Calculated properties

According to DD-PBE0 on HSE06 geometries, interstitial Zr in diamond cubic Si (space group Fd-3m) (charge +2, spin 1, about C3v symmetry, nucleus: Si with 4 Si at 2.33 to 2.36 Å, 4.85 Å from the atom with the most spin, mean of 3 alike) has a ∫(ρ↑ − ρ↓) dV over the atom's Voronoi cell of 0.014 electrons. At the DD-PBE0 on HSE06 geometries level, a vacancy of O in monoclinic HfO2 (space group P21/c) (charge -1, spin 1/2, on the O site with 4 Hf at a mean 2.20 Å, about C1 symmetry, nucleus: Hf with 6 O at 2.08 to 2.26 Å, with the most spin) shows a ∫(ρ↑ − ρ↓) dV over the atom's Voronoi cell of 0.245 electrons. At the HSE06 level, a pair made of the O self-interstitial and a Zr dopant on a Si site in quartz (SiO₂) (space group P3₂21) (charge +2, spin 1, about C1 symmetry, nucleus: Si with 4 O at 1.56 to 1.91 Å, 2.76 Å from the atom with the most spin) shows a ∫(ρ↑ − ρ↓) dV over the atom's Voronoi cell of 0.022 electrons, a N_s↑ − N_s↓ in the atom's PAW sphere of 0.003 electrons, an integrated p spin density inside the atomic PAW sphere of 0.009 electrons and a N_d↑ − N_d↓ in the atom's PAW sphere of 0.007 electrons. At the PBEsol on HSE06 geometries level, a B dopant on a Si site in β-Si₃N₄ (charge 0, spin 1/2, about Cs symmetry, nucleus: Si with 4 N at 1.73 to 1.75 Å, 4.13 Å from the atom with the most spin, mean of 2 alike) shows a ∫(ρ↑ − ρ↓) dV over the atom's Voronoi cell of 0.000 electrons.